| crystal | system | method | remark | electronic energy of the reactant complex relative to the separated reactants [kJ/mol] | electronic energy of the first transition state relative to the separated reactants (Si-O forms) [kJ/mol] | electronic energy of the first intermediate relative to the separated reactants (adduct) [kJ/mol] | electronic energy of the second transition state relative to the separated reactants (Si-Si breaks) [kJ/mol] | electronic energy of the second intermediate relative to the separated reactants (with the bond broken and a new group on the center) [kJ/mol] | electronic energy of the third transition state relative to the separated reactants (H transfer) [kJ/mol] |
|---|---|---|---|---|---|---|---|---|---|
| the aqueous cleavage of the Si-Si bond of SiH2(OH)-SiH3 (a cluster model of silicon) by OH⁻ with N(CH3)4⁺ | 3 further explicit waters, etchant at 1 mol/L, its parts already together, associative path | ωB97M-V/SMD//B3LYP-D4 | this method missed its lab check | -80.0 | -34.2 | -59.4 | -55.5 | -79.6 | -68.4 |